First-principles data

| Formula | Symmetry | Theory | Result |
|---|---|---|---|
| SrAg3In | Imma | DFT-r2SCAN | smallest silver–silver separation d_min 2.71 Å; NN Ag–In separation 2.84 Å; NN Sr–Ag separation 3.33 Å |
| EuHfO₃Cl | #12 | DFT-HSE06 | calculated band gap 3.1 eV |